Computed values

Within r2SCAN, substitutional C on the O site (next to 2 Cu) in CuSr2O3 (space group Immm, no. 71) (16.7% C substitution) is found to have a lattice constant a of 3.655 Å, a lattice constant b of 3.770 Å, a lattice constant c of 12.99 Å, a mean distance from the doped site to its 2 nearest neighbours of 1.811 Å and a change in volume per atom of 3.080 %.
Substitutional Zr on the Ti site in Nb3Ti2Ge3 (space group P6_3/mcm, no. 193) (1 out of 8) was studied in r2SCAN, where its lattice constant a equals 7.649 Å, its lattice constant c equals 5.209 Å, its mean distance from the doped site to its 8 nearest neighbours equals 2.718 Å and its change in volume per atom equals 1.389 %.
Within HSE06, substitutional Se on the Cl site in TlMgCsCl6 (space group P312, no. 149) (1 out of 18) is found to have a lattice constant a of 6.676 Å, a lattice constant c of 7.900 Å, a mean distance from the doped site to its 2 nearest neighbours of 2.713 Å and a change in volume per atom of 1.460 %.
Substitutional Sc on the Nb site (site 3 of 3) in Nb5Si3 (space group I4/mcm, no. 140) (10% Sc substitution) was studied in r2SCAN, where its lattice constant a equals 6.607 Å, its lattice constant c equals 11.97 Å, its mean distance from the doped site to its 11 nearest neighbours equals 2.927 Å and its change in volume per atom equals 1.429 %.
Within r2SCAN, AlB2 (space group P-3m1, no. 164) is found to have a lattice constant a of 2.992 Å and a lattice constant c of 3.266 Å.
Within r2SCAN, Bi2SnY4 (space group I-42d, no. 122) is found to have a lattice constant a of 9.324 Å and a lattice constant c of 9.406 Å.
Within r2SCAN, Nb8Pd (space group I4/mmm) is found to have a lattice constant a of 9.733 Å and a lattice constant c of 3.356 Å.
Within r2SCAN, Zn3AuSr (space group I4mm, no. 107) is found to have a lattice constant a of 4.315 Å, a lattice constant c of 11.07 Å, a density of 7.743 g/cm³, a mean distance to the nearest neighbour of 2.722 Å and a shortest distance between two atoms of 2.564 Å.
Within r2SCAN, substitutional B on the N site in Zr6CN (space group P-31c, no. 163) (1 out of 4) is found to have a lattice constant a of 5.731 Å, a lattice constant c of 10.65 Å, a mean distance from the doped site to its 6 nearest neighbours of 2.373 Å and a change in volume per atom of 1.185 %.
Substitutional Au on the Ga site in wurtzite GaAs (space group P6_3mc, no. 186) (1 out of 18) was studied in r2SCAN, where its lattice constant a equals 3.989 Å, its lattice constant c equals 6.623 Å, its mean distance from the doped site to its 4 nearest neighbours equals 2.501 Å and its change in volume per atom equals 0.331 %.
Within r2SCAN, substitutional Mo on the Fe site in CuFeGe4 (space group Fmmm, no. 69) (1 out of 4) is found to have a lattice constant a of 8.475 Å, a lattice constant b of 8.454 Å, a lattice constant c of 10.15 Å, a mean distance from the doped site to its 10 nearest neighbours of 2.601 Å and a change in volume per atom of 3.629 %.
Substitutional Mn on the Cu site in CuNi2Co (space group P4/mmm, no. 123) (1 out of 8) was studied in PBEsol, where its lattice constant a equals 2.469 Å, its lattice constant c equals 6.978 Å, its mean distance from the doped site to its 12 nearest neighbours equals 2.494 Å and its change in volume per atom equals 0.357 %.